First-principles data

Formula; System; Theory; Remark; Result
C_O point defect close to the interface of amorphous HfO2 on amorphous InGa3Zn2O8; at a depth of 0.1 Å in amorphous HfO2 from interface 1; TASK; "one site in one model; includes a wider rearrangement of the stack; its depth differs with its charge; the same calculation in HSE06 missed its lab check"; (+6/+2) charge transition level above the a-InGa3Zn2O8 VBM 2.51 eV
interstitial Ga near the interface of amorphous Al2O3 on amorphous InGa3Zn2O8; 6.8 Å into the amorphous InGa3Zn2O8 from interface 1, bonded to 4 O at charge +3, bonded to 1 In + 3 O at charge +1; TASK; "one site in one model; a metastable level in HSE06; includes a wider rearrangement of the stack; not converged with the cell's size; the same calculation in HSE06 missed its lab check"; (+2/+1) charge transition level above the a-InGa3Zn2O8 VBM 1.24 eV